Simulation summary

formula, space group, system, method, result
PtGeSe, Pca21, T = 600 K, r²SCAN, lattice heat conductivity 7.3 W/m-K; isotopically pure lattice thermal conductivity 7.4 W/m-K; κ_lat (grain size 100 nm) 4.5 W/m-K; lattice component of thermal diffusivity 3.3 mm²/s; C_V per unit volume 2.19 MJ/(m³ K); specific-heat-weighted anharmonic phonon linewidth in percent of frequency 0.75
double perovskite Sr2CoUO6, -, T = 300 K, r2SCAN+U, κ_ph ∥ a 3.2 W/m-K; b-direction phonon thermal conductivity k_ph 2.9 W/m-K; lattice part of the thermal conductivity along c 3.2 W/m-K